{"compound": "Zn6Mg2Ba", "space_group": "Immm", "method": "DFT (r2SCAN)", "per-atom electron population of the occupied Ba(5p) states": 6.0, "normalized first moment of the occupied Ba 5p projected density of states about EF [eV]": -13.85, "per-atom electron population of the occupied Zn(3d) states": 10, "normalized first moment of the occupied Zn 3d projected density of states about EF [eV]": -7.52}
{"compound": "Ti10Ge7", "space_group": "P-31m", "method": "DFT (r2SCAN)", "d(log moment)/d(log volume)": 4.20, "bulk modulus of elasticity [GPa]": 138}
{"compound": "ZnCaSi3O8", "space_group": "P-1", "method": "DFT (r2SCAN)", "elastic stiffness C45 [GPa]": -0.6, "elastic stiffness C46 [GPa]": -0.9, "elastic stiffness C56 [GPa]": -5.0}
{"compound": "RhV2C", "space_group": "P6_3/mmc", "method": "DFT (r2SCAN)", "reflectivity at 450 nm [%]": 60, "reflectivity at 550 nm [%]": 69, "reflectivity at 633 nm [%]": 68, "reflectivity at 650 nm [%]": 69}
{"compound": "Mo5WNb4", "space_group": "P4/mmm", "method": "DFT (r2SCAN)", "calculated bandgap energy [eV]": 0.00}
{"compound": "Al4Ga3V2", "space_group": "C2/m", "method": "DFT (r2SCAN)", "ratio of absorption cross-section to particle volume for a small sphere suspended in water at wavelengths of 400 to 700 nm [μm²/μm³]": 7.6, "ratio of absorption cross-section to particle volume for a small sphere suspended in water at wavelengths of 700 to 1350 nm [μm²/μm³]": 2.4}
{"compound": "Sn2ZrO6", "space_group": "P-31m", "method": "DFT (r2SCAN)", "average electron effective mass [mₑ]": 0.42}
{"compound": "TaAg6F12", "space_group": "R-3", "method": "DFT (r2SCAN)", "per-atom electron population of the occupied Ag(4d) states": 9.8, "normalized first moment of the occupied Ag 4d projected density of states about EF [eV]": -1.43, "per-atom electron population of the occupied Ta(5d) states": 2.0, "normalized first moment of the occupied Ta 5d projected density of states about EF [eV]": -7.01, "per-atom electron population of the occupied F(2p) states": 5.6, "normalized first moment of the occupied F 2p projected density of states about EF [eV]": -4.80}